Calculated properties

isolated system of one neutral potassium atom and one neutral molybdenum atom, lowest state identified, negative values mean the molybdenum end is negative / scalar-relativistic r2SCAN / dipole moment (2 Å apart) -5.47 D / dipole moment (2.2 Å apart) -5.13 D / dipole moment (2.4 Å apart) -4.67 D / dipole moment (2.6 Å apart) -4.38 D / dipole moment (2.8 Å apart) -4.30 D / dipole moment (3 Å apart) -4.24 D
the gas-phase dissociative electron attachment e⁻ + [TaF5]2 → TaF5⁻ + TaF5 / r2SCAN-D4//ωB97X-D3(BJ) (remark: not checked against measurements) / thermochemical threshold energy at 0 K 0.09 eV
gas-phase reaction InBr3 + H2S → InBr2(SH) + HBr / transition-state theory on CCSD(T)//PBE0-D3(BJ) (remark: not checked against measurements; the saddle lies below the separated products; the barrier from the reactants' complex may be much higher) / log10 of the rate per molecule in s⁻¹ under 100 Pa of the co-reactant (200 °C) 0.5 / log10 of the rate per molecule in s⁻¹ under 100 Pa of the co-reactant (300 °C) 0.9 / log10 of the rate per molecule in s⁻¹ under 100 Pa of the co-reactant (400 °C) 1.2
dissociative electron attachment to gas-phase Y(SH)3 forming SH⁻ and Y(SH)2 / CCSD(T)//ωB97X-D3(BJ) (remark: not checked against measurements) / thermochemical threshold energy at 0 K 1.85 eV
Al at the Σ7 (321)[-111] symmetric tilt grain boundary in bcc Mo, 1.08 solute atoms per nm² / RPBE (remark: the same calculation in r2SCAN missed its lab check) / segregation energy from its most stable site in bulk Mo (negative if bound) (most stable site) -0.34 eV
zinc-blende SiGe [F-43m], vacancy of Si next to interstitial H, an ordered alloy, charge 0, spin 1/2, about Cs symmetry, nucleus: H with 1 Ge at 1.54 Å, part of the defect, 2.82 Å from the atom with the most spin / PBEsol on HSE06 geometries / isotropic ¹H hyperfine coupling a 0.22 MHz / axial ¹H hyperfine coupling b (A∥ = a + 2b) 2.02 MHz / net spin on the atom (in its Voronoi cell) 0.030 electrons
ruthenium monosilicide (RuSi) [Pm-3m], free-standing wire, 0.55 nm across and running along [110],, 8 atoms per unit cell, composition Ru4Si4 / PBEsol on rescaled r2SCAN geometries / density of states at the Fermi level 0.763 states/(eV atom)
hydroxylated MgO(111), with 13.1 bridging OH per nm², band of the bend of OH bonded to Hf and three Mg (the lower in wavenumber of 2 such; one mode per cell) at the reacting site after the step O-H* + HfCl4 → O-HfCl3* + HCl, cell area 0.9 nm² / PBEsol (remark: not checked against measurements; the product may have lower forms; rough, from few k-points) / infrared intensity (per cell, summed over both in-plane directions) 280 km/mol
clean monoclinic HfO2(-111) surface, one impact of a neutral 35 eV Ar atom, incident along the normal, on a line that passes 0.80 Å from O 1.2 Å below the top and 1.59 Å from Hf 1.2 Å below the top, slab at 0 K, at the moment of the greatest force on the projectile / HSE06 on r2SCAN geometries (remark: not checked against measurements; one trajectory, not a mean) / potential energy (relative to the slab at rest and the projectile far away) 16.72 eV
amorphous InGaZnO4 of low density (5.24 g/cm³), O atom (bonded to 3 In and 1 Zn; 2.53 Å from the defect) at an O vacancy holding one H (charge +1; as H on metal; the missing O was bonded to 2 In and 2 Zn; nearest metals In at 2.0 Å, Zn at 2.2 Å, In at 2.2 Å, Zn at 2.3 Å and Ga at 3.4 Å) / LAK on r2SCAN geometries (remark: such values missed their lab check; a learned potential made the glass) / quadrupole coupling C_Q of ¹⁷O 2.05 MHz
a single Mo adatom on Ta(110) with Co in a quarter of its top layer / PBEsol (remark: the added element's arrangement is assumed) / distance to the nearest Ta atom (at the easiest hop's saddle) 2.36 Å / height above the clean surface's outermost atom (at the easiest hop's saddle) 1.81 Å / Bader charge (at the easiest hop's saddle) -0.29 e / magnitude of its Hirshfeld spin moment (at the easiest hop's saddle) 0.00 μB
Ru(Me-amd)2 adsorbed on Ru(0001), Me-amd: N,N'-dimethylacetamidinate / rev-vdW-DF2 / shortest bond from adsorbate Ru to surface Ru 2.51 Å / shortest bond from adsorbate N to surface Ru 2.10 Å / shortest bond from adsorbate C to surface Ru 2.21 Å / longest Ru-N bond length within the adsorbate 2.14 Å / longest C-N bond length within the adsorbate 1.49 Å / C-C bond length within the adsorbate 1.51 Å
amorphous Si3N4 with 4.3 F and 4.3 NH per nm², surface Si atom (bonded to F and 2 N, and to O of the adsorbate; 0.7 Å below the adsorbate-free surface's top heavy atom) beside reacted H2O (split into OH (on Si) and H (on N)), coverage 0.86 per nm² / r2SCAN+rVV10 (remark: one small patch, and a learned potential made the glass; the surface is metastable, as it has a lower form; other products may be lower) / bond length Si-F 1.59 Å / bond length Si-N 1.74 Å / bond length Si-O (to the adsorbate) 1.63 Å
Ni-terminated δ-Ni2Si(100) (axes b < a < c) with adsorbed cyclo[C(CH2CH3)(SiH3)CHCHCHCH] / detailed balance with unit sticking on r2SCAN+rVV10//rev-vdW-DF2 (remark: the same calculation in rev-vdW-DF2 missed its lab check on binding energies) / log10 of the desorption rate constant in s⁻¹ (200 °C) -17.3 / log10 of the desorption rate constant in s⁻¹ (300 °C) -10.8 / log10 of the desorption rate constant in s⁻¹ (400 °C) -6.3
HZO (HfZrO4) [Pc], titanium substituting for hafnium, polar orthorhombic phase, Hf and Zr in alternate (001) planes, charge +1, spin 1/2, about C1 symmetry, nucleus: O with 1 Ti at 1.89 Å, 1 Zr at 2.25 Å and 1 Hf at 2.52 Å, 2.29 Å from the atom with the most spin / r2SCAN on HSE06 geometries (remark: a lower, rearranged state exists; in a test radical the isotropic part was over 25% off the all-electron value) / isotropic ¹⁷O hyperfine coupling a -58.4 MHz / axial ¹⁷O hyperfine coupling b (A∥ = a + 2b) -57.3 MHz
gaseous ReO2F3, name: trifluorodioxorhenium / ωB97M-V//ωB97X-D3(BJ) / Re 5d share of the extra electron's orbital in the relaxed anion 58 % / O 2p share of the extra electron's orbital in the relaxed anion 21 % / F 2p share of the extra electron's orbital in the relaxed anion 17 % / root-mean-square radius of the extra electron's orbital in the relaxed anion 1.4 Å
gas-phase negative ion formation via e⁻ + NHCl → NCl + H⁻ / PBE0-D3(BJ)//ωB97X-D3(BJ) (remark: not checked against measurements) / thermochemical threshold energy at 0 K 2.63 eV
Al-substituted Pbca Hf0.5Zr0.5O2 (antipolar orthorhombic), Al/(all cations) = 6.25%, compensating O vacancy site fraction = 1.56%, epitaxially strained to the (001) plane of the polar phase at +2% biaxial strain, in its own lowest-energy orientation, single Hf15Zr15Al2O63 SQS / PBEsol (remark: not checked against measurements) / energy relative to the polar Pca21 film -2.2 meV per formula unit
romarchite (tin monoxide), oxygen vacancy adjacent to an oxygen vacancy, net charge 0 e / r2SCAN (remark: the vacancy's electrons may be shared out unevenly) / Bader charge of Sn (mean over 2 atoms 1.6 Å from the defect's centre) 0.48 e / Bader charge of O (one atom 2.9 Å from the defect's centre) -1.31 e / Bader charge of O (mean over 3 atoms 3.0 Å from the defect's centre) -1.31 e / Bader charge of Sn (mean over 4 atoms 3.2 Å from the defect's centre) 1.08 e / Bader charge of O (mean over 2 atoms 4.0 Å from the defect's centre) -1.32 e / Bader charge of O (mean over 2 atoms 4.8 Å from the defect's centre) -1.31 e
aqueous conversion of [Cu(NH2OH)2(H2O)]⁺ (T-shaped, singlet, ligand bound by 2 amine N, protonated at O on N ×2) to [Cu(NH2OH)2]⁺ (linear, singlet, ligand bound by 2 amine N, protonated at O on N ×2), balanced by liquid water; ligand, in any protonation state: hydroxylamine / LC-ωPBE-D3(BJ)/SMD//B3LYP-D4 with no outer waters (remark: not checked against measurements) / standard Gibbs energy change at 25 °C 2.4 kJ/mol
wurtzite AlN co-doped with Mg (8.33% of cation sites) and Zr (8.33% of cation sites), zero external stress, random alloy modelled by one Al40Mg4Zr4N48 SQS / r2SCAN (remark: the same calculation in r2SCAN+rVV10 missed its lab check) / optical permittivity perpendicular to c 4.56 / optical permittivity along c 4.79
Al-substituted anatase TiO2 with 2 Al on the Ti sublattice and 1 vacancy on the O sublattice per 16 f.u., lowest-energy config. found, stress = 0, SG P2/m, ideal anatase axes, a ≤ b / LDA (remark: not checked against measurements; its symmetry isn't settled) / lattice constant a 3.691 Å / lattice constant b 3.779 Å / lattice constant c 9.553 Å / volume per formula unit 33.30 Å³ / largest deviation of a cell angle from 90° 1.2 degrees
silica (SiO2) [P3121], alpha-quartz form, [0001] tensile test, cell otherwise relaxed / r2SCAN (remark: not checked against measurements; approximate; only a few wavevectors were tested) / true stress at the first instability (by a soft phonon) 80.7 GPa / engineering tensile strain at the first instability 46.4 %
gas-phase reaction P(vinyl)Cl2 → PCl2 + vinyl / a collision-limit estimate on ωB97M(2)//PBE0-D3(BJ) (remark: not checked against measurements) / log10 of an upper bound on the high-pressure rate constant in s⁻¹ (200 °C) -17.8 / log10 of an upper bound on the high-pressure rate constant in s⁻¹ (300 °C) -11.3 / log10 of an upper bound on the high-pressure rate constant in s⁻¹ (400 °C) -6.8